First-principles data

Crystal & Space group & measured & Method & Remark & Result \\
\hline
NiSb deposited on ZnS(110) & - & - & r2SCAN & - & interfacial energy 1.11 J m-2 \\
orthorhombic IrGe(011)/hexagonal AlN(11$\bar{2}$0) junction & - & - & r2SCAN+rVV10 & - & shortest interatomic distance across the interface 1.98 angstrom; interfacial dipole shift 0.695 eV \\
tetragonal Mo$_2$N(001)/cubic MgO(100) junction & - & - & r2SCAN+rVV10 & - & shortest interatomic distance across the interface 2.10 angstrom; interfacial dipole shift 2.41 eV \\
tetragonal PbHfO$_4$ & No. 88 & - & r2SCAN & - & G-modulus 49 GPa; Young's modulus of elasticity 135 GPa \\
TiO$_2$(100) (P4$_2$/mnm)/cubic AlAs(100) junction & - & - & r2SCAN+rVV10 & - & work of separation 0.967 J m-2; shortest interatomic distance across the interface 1.77 angstrom; interfacial dipole shift -0.0255 eV \\
trigonal Pr$_2$O$_2$Se(0001)/trigonal Pr$_2$O$_3$(0001) junction & - & - & r2SCAN+rVV10 & - & work of separation 2.10 J m-2; shortest interatomic distance across the interface 2.43 angstrom; interfacial dipole shift 0.113 eV \\
cubic PtAl(110)/cubic AlSb(110) junction & - & - & r2SCAN+rVV10 & this method failed a lab check: work of separation & work of separation 1.87 J m-2 \\
cubic NdMg$_2$(100)/cubic BP(100) junction, fit 4 & - & - & r2SCAN+rVV10 & - & shortest interatomic distance across the interface 2.31 angstrom; interfacial dipole shift -2.02 eV \\
monoclinic BaBiO$_3$(10$\bar{1}$)/rhombohedral Ba$_2$BiSbO$_6$(10$\bar{1}$4) junction & - & - & r2SCAN+rVV10 & - & work of separation 1.79 J m-2; shortest interatomic distance across the interface 2.00 angstrom; interfacial dipole shift 0.00697 eV \\
monoclinic ordered In$_{0.8}$Ga$_{0.2}$N & No. 4 & - & HSE06 with spin-orbit coupling where it matters, over all directions & - & conduction-band effective mass 0.10 mₑ \\
α-quartz SiO$_2$ & - & electronic permittivity 2.4 (α-quartz) & r2SCAN & - & r2SCAN electronic dielectric constant 2.38 \\
cubic FeRh(100) on a cubic CdTe(100) substrate & - & - & r2SCAN+rVV10 with HSE06 band edges & this method failed a lab check: a barrier's change between two metals on one substrate & n-SBH 0.154 eV; p-SBH 1.14 eV \\
hexagonal TaS$_2$(0001)/monoclinic Nb$_2$Se(001) junction & - & - & r2SCAN+rVV10 & - & work of separation 1.03 J m-2; shortest interatomic distance across the interface 2.67 angstrom; interfacial contact potential 2.55 eV \\
cubic AlSb(110)/orthorhombic RuAl$_2$(111) stack & - & - & r2SCAN+rVV10 with HSE06 band edges & - & hole barrier from AlSb into RuAl$_2$ -0.851 eV; electron barrier from RuAl$_2$ into AlSb 0.110 eV \\
orthorhombic ZrSi$_2$(010)/cubic GeTe(100) junction & - & - & r2SCAN+rVV10 & - & shortest interatomic distance across the interface 2.60 angstrom; interfacial dipole shift -0.704 eV \\
cubic ZrRu(110)/cubic BaS(100) junction, fit 2 & - & - & r2SCAN+rVV10 & - & shortest interatomic distance across the interface 2.47 angstrom; interfacial dipole shift 2.35 eV \\